Calculated properties

Calculations on PtSiY in Pnma with DFT-r2SCAN yield a volume of 18.6 Å³/atom.
With r2SCAN+rVV10, we obtain for Bi2Ga2Te5 in P-3m1 an energy of formation of -0.20 eV/atom.
Calculations on C3Hf4Sb in P63/mmc with r2SCAN+rVV10 yield a net moment of 0.00 μB/atom.
With DFT-r2SCAN, we obtain for Al4Ba3Zn in P63mc a ratio of the second-greatest to the greatest of the three principal plasma energies of 1, a share of sunlight that a flat surface absorbs of 47 %, a transmittance of daylight through a film 10 nm thick of 23 %, a plasmonic quality −ε1/ε2 at 800 nm of 0.00, a reflectance at 800 nm of 49 % and a contrast of the reflectance between polarisations at 800 nm of 3 points.
With at 0 K, r2SCAN, we obtain for Nb2O13Se4 in Pc a largest clamped Pockels coefficient r of 21.94 pm/V, a largest clamped n³r over the permittivity along the field of 12.10 pm/V and a clamped n³r in the best direction of 190.2 pm/V.
Calculations on SrI2 in Pbca with HSE06+D3 yield a calculated band gap of 4.84 eV.
With r2SCANh, we obtain for AlPSZn in R3m a net moment of 0.00 μB/atom.
With DFT-r2SCAN, we obtain for a (001) slab of Sb2SiTi5 in I4/mcm a surface energy of 1.60 J/m2.
Calculations on Bi2Pd3S2 in I213 with r2SCAN+rVV10 yield a spin polarisation of the current, negative for the minority spin of 0.00 %, a root-mean-square Fermi velocity of 6.71 10⁵ m/s, a lowest plasma frequency of any direction of 3.44 eV, a resistivity times mean free path of 29.0 10⁻¹⁶ Ω m², a resistivity times mean free path, along the best axis of 29.0 10⁻¹⁶ Ω m² and a resistivity times mean free path, along the worst axis of 29.0 10⁻¹⁶ Ω m².
With DFT-r2SCAN, we obtain for a (101) slab of GaSSc3 in Pnma a work function of 3.21 eV.
Calculations on In3La in Pm-3m with phonons alone in r2SCAN, at 300 K yield a mean free path of electrons at 300 K in r2SCAN, with any correction for spin-orbit coupling of 7.4 nm and a phonon-limited resistivity at 300 K in r2SCAN, with any correction for spin-orbit coupling of 18.19 μΩ cm.
With DFT-r2SCAN, we obtain for a (001) slab of AsCuGa2S2 in I-4m2 an ionization energy of 5.02 eV.
With DFT-r2SCAN, we obtain for the (01-12) surface of YCr(BO3)2 in R-3 a surface energy of 1.19 J/m2.
Calculations on double perovskite Ca2MgO6W with DFT-r2SCAN yield a lattice thermal conductivity in its best direction at 300 K by the Boltzmann equation in r2SCAN of 5.49 W/(m K).
Calculations on Co2Ni4Cu in R-3m with DFT-r2SCAN yield a density of 9.23 g/cm³, an energy above competing phases of 31 meV/atom, a cohesive energy of 4.55 eV/atom and a states at Fermi level of 0.91 per eV per atom.
Calculations on orthorhombic InS in Pnnm with PBEsol, with HSE06's band energies yield an acoustic phonons' share of the holes' resistance, to the nearest 5% of 5 %, a momentum relaxation time of holes of 30 fs, a hole mobility from full matrix elements, along the best axis of 160 cm²/(V s), a size of the Seebeck coefficient with 10¹⁸ holes per cm³, by that model of 410 μV/K, a holes' density-of-states mass on HSE06's bands of 0.72 mₑ and a weighted hole mobility of 75 cm²/(V s).
With DFT-r2SCAN, we obtain for Ca4N4Os in P-1 a volume of 15.2 Å³/atom.
With r2SCAN+rVV10, we obtain for Ge2SbTe4 in C2/m a bulk modulus of 40 GPa.
With r2SCAN, Reuss's bound at 300 K, we obtain for Co7Ni2 in P-31m a Reuss bulk modulus at 300 K by r2SCAN of 204.9 GPa.
With DFT-r2SCAN, we obtain for BaGeO9Si3 in P-6c2 a bulk modulus of 136 GPa.
Calculations on CdAlBiTe in Pmn21 with DFT-HSE06 yield a calculated least direct gap of 0.71 eV.
With DFT-r2SCAN, we obtain for Al2CTe in I-42d a volume of 18.7 Å³/atom.
With r2SCAN+rVV10, we obtain for a (112) slab of Cu2Ge2Y in I4/mmm a surface energy of 1.51 J/m2.
Calculations on a (103) slab of GaIrSc2 in P4/mmm with DFT-r2SCAN yield a work function of 3.71 eV.